DFT results

DFT-PBEsol run on PbSbAsO6 (space group P312) finished: lattice constant a = 5.151 Å, lattice constant c = 5.409 Å, density = 6.678 g/cm³, mean distance to the nearest neighbour = 1.964 Å, shortest distance from Sb to its first shell of neighbours = 2.006 Å, longest distance from Sb to its first shell of neighbours = 2.006 Å
DFT-PBE run on TaSiC2 (space group P3m1), +1% biaxial strain in the (0001) plane finished: lattice constant a = 3.259 Å, lattice constant c = 16.39 Å, density = 7.704 g/cm³, mean distance to the nearest neighbour = 1.979 Å, shortest distance from Ta to its first shell of neighbours = 2.033 Å, longest distance from Ta to its first shell of neighbours = 2.167 Å